We ran HSE06 on Al2HgTe4 (I-4) (P = 1 GPa) and found that its calculated direct gap Eg,dir is 2.137 eV.
When CsSbP2O8 (P-3) is calculated with GW (G0W0 from PBE), the calculated direct gap Eg,dir is 6.114 eV.
We ran GLLB-SC on TlGeI3 (R3m) (+1.6% [0001] uniaxial strain) and found that its calculated direct gap Eg,dir is 1.694 eV.
When ordered Ba0.5Sr0.5ZrO3 (Cmmm) is calculated with PBE0, the calculated direct gap Eg,dir is 5.716 eV.
We ran PBE on AlSc2YN4 (C2/m) (+1% equibiaxial strain in (100)) and found that its calculated direct gap Eg,dir is 1.291 eV.
We ran HSE06 on Sr2TiSnO6 (P4/mmm) and found that its calculated direct gap Eg,dir is 4.611 eV.
When Ti3SrBa2O9 (Cmmm) is calculated with PBE+U, the calculated direct gap Eg,dir is 2.431 eV.
We ran HSE06 on GeSiO4 (C2) (+2% biaxial strain in the (010) plane) and found that its calculated direct gap Eg,dir is 5.562 eV.
When a freestanding sheet of MoCrO6 (biaxially strained in plane by -0.5%) is calculated with PBEsol, the calculated direct gap Eg,dir is 1.505 eV.
When unstrained Ga2O3 (α (corundum), R-3c) is measured, the smallest direct gap is 5.3 eV. When alpha-gallia (-1.2% [11-20] uniaxial strain) is calculated with HSE06@PBE, the calculated direct gap Eg,dir is 4.627 eV.
When Ga5P2As2Sb (I-4m2) (+2.4% biaxial strain in the (001) plane) is calculated with optB88-vdW, the calculated direct gap Eg,dir is 0.330 eV.
When AlZnScO4 (R3m) (biaxially strained by -3% in the (0001) plane, cell otherwise fixed) is calculated with PBEsol, the calculated direct gap Eg,dir is 3.376 eV.
Experiment gives unstrained SiC (cubic, F-43m) a smallest direct gap of 6.0 eV (300 K). When 4H-carborundum (P6_3mc) (biaxially strained by +2% in the (0001) plane, cell otherwise fixed) is calculated with WC, the calculated direct gap Eg,dir is 3.228 eV.
When CaSrK5P3 (I-4m2) is calculated with PBE, the calculated direct gap Eg,dir is 0.457 eV.
When SnC2O6 (C222) (at 2.5 GPa) is calculated with SCAN, the calculated direct gap Eg,dir is 2.374 eV.
We ran HSE06 on Sc2AlN3 (Immm) and found that its calculated direct gap Eg,dir is 2.879 eV.